Within DFT (r2SCAN), TaNi3Pd2 (Cmmm, orthorhombic) is found to have a magnetization M of 0.00 μB/atom.